[r2SCAN] tetragonal Ti3Co2 in P4/mmm, No. 123, (110) slab, 6.2 Å film (remark: doubtful): spin polarisation near the Fermi level = -2.74 %
[LDA] monoclinic Sc4GeO8 in C2/m, No. 12, (100) slab, 15.1 Å film: ionization potential = 8.23 eV
[HISS] Sc4ZrZn in P4/mmm, (110) surface, 4.5 Å film: work function = 3.03 eV
[r2SCAN+D3(BJ)] HfPtS3Se, ultrathin sheet (remark: doubtful): electron affinity = 5.23 eV